Computed values

Compound, System, Method, Remark, Initial-state indium 1s core-electron binding energy minus its mean value in the film without defects [eV], Initial-state ΔBE(In 1s) vs. the same atom without the defect [eV]
amorphous InGaZnO4 (a-InGaZnO4), "In atom (bonded to 5 O; 3.91 Å from the defect) at an O vacancy (charge +2; the missing O was bonded to 1 Ga and 2 Zn; nearest metals Zn at 2.6 Å, Zn at 2.8 Å, Zn at 2.9 Å, Ga at 2.9 Å and Ga at 3.5 Å)", DFT-r2SCAN, "not checked against measurements; a learned potential made the glass; without the cell's charged background, about 0.2 eV higher per unit of positive charge; with the core hole its sign may differ", -0.13, 0.07